CaWS4 in I41/a, #88
functional: r²SCAN
calculated minimum direct band gap: 1.213 eV